Simulation summary

Q: What does LDA give for La2Zn2AsSbO2 (P4mm)?
A: The Hill-averaged shear modulus GH is 27.26 GPa, the polycrystalline Young's modulus (Hill) is 73.13 GPa, the c11 is 167.6 GPa, the c12 is 45.53 GPa, the c13 is 49.03 GPa and the c33 is 93.67 GPa.

Q: What does rev-vdW-DF2 give for AtCl2Li3 (Imm2, No. 44)?
A: The Hill-averaged shear modulus GH is 6.52 GPa, the polycrystalline Young's modulus (Hill) is 17.64 GPa, the νH is 0.352, the longitudinal wave velocity of the polycrystalline aggregate is 2.908 km/s and the transverse acoustic velocity vT in polycrystalline form is 1.390 km/s.

Q: What does r2SCAN+D3(BJ) give for Al2O11Sn4 (P-1, No. 2)?
A: The Hill-averaged shear modulus GH is 70.89 GPa, the polycrystalline Young's modulus (Hill) is 184.8 GPa and the νH is 0.303.

Task: estimate the PET-OMAD-S (machine-learned potential) result for B2 CoGa (P = 3 GPa).
Answer: Hill-averaged shear modulus GH 65.76 GPa, polycrystalline Young's modulus (Hill) 177.4 GPa, c11 231.2 GPa, c12 178.1 GPa, c44 118.7 GPa and νH 0.349

Q: What does MACE-MPA-0 (machine-learned potential) give for Cd4Se5Sn (I4/mmm, No. 139)?
A: The Hill-averaged shear modulus GH is 23.72 GPa, the polycrystalline Young's modulus (Hill) is 61.97 GPa, the c11 is 83.99 GPa, the c12 is 41.01 GPa, the c13 is 35.34 GPa and the c33 is 88.07 GPa.

Q: What does PET-OMat-S (machine-learned potential) give for AgCuMgY (F-43m, No. 216)?
A: The Hill-averaged shear modulus GH is 11.86 GPa, the polycrystalline Young's modulus (Hill) is 33.54 GPa, the c11 is 81.53 GPa, the c12 is 56.73 GPa, the c44 is 11.52 GPa and the νH is 0.414.

Task: estimate the PET-MAD-S 1.6 (machine-learned potential) result for Ti2MoGeSi5 (C2).
Answer: Hill-averaged shear modulus GH 130.0 GPa, polycrystalline Young's modulus (Hill) 303.6 GPa, νH 0.168, longitudinal wave velocity of the polycrystalline aggregate 7.778 km/s, transverse acoustic velocity vT in polycrystalline form 4.915 km/s and ΘD (elastic) 670.0 K

Q: What does MACE-MPA-0 (machine-learned potential) give for CsRbSn2O3 (C2)?
A: The Hill-averaged shear modulus GH is 9.01 GPa, the polycrystalline Young's modulus (Hill) is 22.71 GPa, the νH is 0.260, the longitudinal wave velocity of the polycrystalline aggregate is 2.508 km/s, the transverse acoustic velocity vT in polycrystalline form is 1.429 km/s and the ΘD (elastic) is 157.5 K.

Q: What does PET-OMAD-S (machine-learned potential) give for AlBaMg (I4/mmm, No. 139)?
A: The Hill-averaged shear modulus GH is 13.87 GPa, the polycrystalline Young's modulus (Hill) is 35.02 GPa, the c11 is 54.95 GPa, the c12 is 3.64 GPa, the c13 is 16.15 GPa and the c33 is 39.63 GPa.

Q: What does PET-OMat-S (machine-learned potential) give for Cd3Ni2 (P-3m1, No. 164)?
A: The Hill-averaged shear modulus GH is 23.64 GPa, the polycrystalline Young's modulus (Hill) is 64.92 GPa, the c11 is 115.9 GPa, the c12 is 84.14 GPa, the c13 is 51.64 GPa and the c33 is 159.3 GPa.

Q: What does optPBE-vdW give for FeMnSnTa (F-43m, No. 216)?
A: The Hill-averaged shear modulus GH is 110.8 GPa, the polycrystalline Young's modulus (Hill) is 281.5 GPa, the c11 is 352.4 GPa, the c12 is 130.1 GPa and the c44 is 110.6 GPa.

Task: estimate the PET-OMat-S (machine-learned potential) result for HgNiRhSc (F-43m, No. 216).
Answer: Hill-averaged shear modulus GH 20.33 GPa, polycrystalline Young's modulus (Hill) 58.00 GPa, c11 134.8 GPa, c12 130.9 GPa, c44 58.75 GPa and νH 0.427

Task: estimate the MACE-MPA-0 (machine-learned potential) result for Ca6HfSSe7 (I4mm, No. 107).
Answer: Hill-averaged shear modulus GH 28.61 GPa, polycrystalline Young's modulus (Hill) 70.31 GPa, highest Γ-point phonon frequency of the simulation cell 250.4 cm⁻¹, energy of mixing ΔE_mix (reference states: Ca6HfS8 and Ca6HfSe8, both in space group Fm-3m) 0.649 meV atom⁻¹, νH 0.229 and longitudinal wave velocity of the polycrystalline aggregate 4.481 km/s

Task: estimate the PET-MAD-S 1.6 (machine-learned potential) result for ordered BeMgS0.5Te1.5 (Pmm2, No. 25).
Answer: Hill-averaged shear modulus GH 23.95 GPa, polycrystalline Young's modulus (Hill) 61.62 GPa, νH 0.287, longitudinal wave velocity of the polycrystalline aggregate 4.490 km/s, transverse acoustic velocity vT in polycrystalline form 2.456 km/s and ΘD (elastic) 278.2 K

Q: What does MACE-MPA-0 (machine-learned potential) give for BaAg4Sb2 (R-3m)?
A: The Hill-averaged shear modulus GH is 9.58 GPa, the polycrystalline Young's modulus (Hill) is 26.87 GPa, the c11 is 83.18 GPa, the c12 is 41.61 GPa, the c13 is 24.64 GPa and the c33 is 69.64 GPa.

Q: What does SevenNet-l3i5 (machine-learned potential) give for As3Cd2KMg2 (R-3m, No. 166)?
A: The Hill-averaged shear modulus GH is 16.95 GPa, the polycrystalline Young's modulus (Hill) is 43.44 GPa, the c11 is 72.66 GPa, the c12 is 33.53 GPa, the c13 is 15.86 GPa and the c33 is 41.65 GPa.

Q: What does PET-OMat-S (machine-learned potential) give for AuIrS2 (R-3m, No. 166)?
A: The Hill-averaged shear modulus GH is 35.34 GPa, the polycrystalline Young's modulus (Hill) is 96.05 GPa, the c11 is 155.3 GPa, the c12 is 63.14 GPa, the c13 is 88.41 GPa and the c33 is 286.1 GPa.

Task: estimate the PET-OMat-S (machine-learned potential) result for YAgS2 (P2/m).
Answer: Hill-averaged shear modulus GH 23.69 GPa, polycrystalline Young's modulus (Hill) 62.15 GPa, νH 0.312, longitudinal wave velocity of the polycrystalline aggregate 4.343 km/s, transverse acoustic velocity vT in polycrystalline form 2.272 km/s and ΘD (elastic) 263.8 K

Task: estimate the PET-OMat-S (machine-learned potential) result for CuAgZnSiTe4 (I-4).
Answer: Hill-averaged shear modulus GH 19.58 GPa, polycrystalline Young's modulus (Hill) 51.44 GPa, highest Γ-point phonon frequency of the simulation cell 327.4 cm⁻¹, energy of mixing ΔE_mix (reference states: Cu2ZnSiTe4 and Ag2ZnSiTe4, both in space group I-42m) 4.370 meV atom⁻¹, νH 0.314 and longitudinal wave velocity of the polycrystalline aggregate 3.605 km/s

Task: estimate the PET-MAD-S 1.6 (machine-learned potential) result for ordered Ga0.25Al0.75Sb0.25As0.75 (Pmm2, No. 25).
Answer: Hill-averaged shear modulus GH 36.78 GPa, polycrystalline Young's modulus (Hill) 92.21 GPa, highest Γ-point phonon frequency of the simulation cell 367.4 cm⁻¹, energy of mixing ΔE_mix (reference states: GaAl3As4 and GaAl3Sb4, both in space group Pmm2) 11.73 meV atom⁻¹, νH 0.254 and Vickers hardness (empirical model) 5.553 GPa

Task: estimate the MACE-MPA-0 (machine-learned potential) result for AlB3N3Sb (R3m).
Answer: Hill-averaged shear modulus GH 55.86 GPa, polycrystalline Young's modulus (Hill) 154.0 GPa, c11 366.7 GPa, c12 179.2 GPa, c13 103.7 GPa and c33 397.6 GPa

Task: estimate the PBEsol result for Mo4As7P (P3m1).
Answer: Hill-averaged shear modulus GH 57.81 GPa, polycrystalline Young's modulus (Hill) 149.6 GPa, highest Γ-point phonon frequency of the simulation cell 420.6 cm⁻¹, energy of mixing ΔE_mix (reference states: MoAs2 and MoP2, both in space group P-6m2) 6.479 meV atom⁻¹, νH 0.294 and longitudinal wave velocity of the polycrystalline aggregate 5.260 km/s

Q: What does PET-OMat-S (machine-learned potential) give for Y3LuZn2In2 (P-4m2)?
A: The Hill-averaged shear modulus GH is 28.64 GPa, the polycrystalline Young's modulus (Hill) is 74.03 GPa, the highest Γ-point phonon frequency of the simulation cell is 183.1 cm⁻¹, the energy of mixing ΔE_mix (reference states: Y2ZnIn and Lu2ZnIn, both in space group Fm-3m) is 1.491 meV atom⁻¹, the νH is 0.293 and the longitudinal wave velocity of the polycrystalline aggregate is 3.788 km/s.

Task: estimate the MACE-MPA-0 (machine-learned potential) result for HfSc3Zn4 (P4/mmm, No. 123).
Answer: Hill-averaged shear modulus GH 43.26 GPa, polycrystalline Young's modulus (Hill) 107.6 GPa, c11 96.57 GPa, c12 53.45 GPa, c13 57.20 GPa and c33 101.0 GPa